At the PBEsol+DMFT level, Ni2Co3Ga in Cmmm shows a largest lasting moment of a d shell in the paramagnet of 0.901 μB, a largest instantaneous moment of a d shell of 1.615 μB and a mass enhancement of the quasiparticles of 2.379.
According to r2SCAN, Cu2InAlSe4 in Ama2 has an energy relative to the I-42m order of 35.66 meV/atom.